Computed values

compound, case, method, remark, binding energy offset of the aluminum 2p3/2 photoemission peak from the substrate's own peak [eV]
surface-hydroxylated (0001) α-Al2O3 (areal density of bridging OH = 15.3 nm⁻²), "Al atom (bonded to H and 2 C, and to O of the surface) of intact adsorbed AlHMe2, areal coverage of 0.73 per square nanometer", PBEsol ΔSCF on r2SCAN+rVV10 geometries, "its lab check passed, but had no case like this", -0.27